crystal; space group; theory; result
Pb2FeMoO6; P4/mmm; PET-OMat-S (machine-learned potential); wavenumber of the lowest-lying optical phonon at the Brillouin zone centre (negative if imaginary) -553.3 cm^-1
Hf2MoPt; P4/mmm; DFT-r2SCAN; bulk modulus 183 GPa